Simulation summary

The (010) surface of BaAgBiTe3 [P21/m] (6.8 Å film) was studied in PBEsol, where its computed smallest direct gap equals 0.784 eV. A two-dimensional crystal of In<sub>3</sub>BiSb<sub>2</sub>Te<sub>9</sub> [Cm] (2L) was studied in rVV10 (remark: doubtful: the gap is so narrow that the bands may be crossed or inverted), where its computed smallest direct gap equals 0.415 eV.